Calculated properties

Q: What does LAK on r²SCAN geometries give for an O atom (neighbours In at 2.04 Å (which has 4 O), In at 2.13 Å (5 O), In at 2.18 Å (6 O); 3.41 Å from the defect) at an O vacancy (charge +1; the missing O was bonded to 3 In; nearest metals In at 2.1 Å, In at 2.3 Å, In at 2.5 Å, Ga at 3.2 Å and Zn at 3.6 Å) in amorphous InGaZnO4 of low density (4.75 g/cm³) (remark: a learned potential made the glass; it may ionize in a larger cell; this form is never the stable one in HSE06)?
A: The site-projected s spin magnetisation (PAW sphere) is 0.006 electrons and the atomic p spin population (PAW sphere) is 0.025 electrons.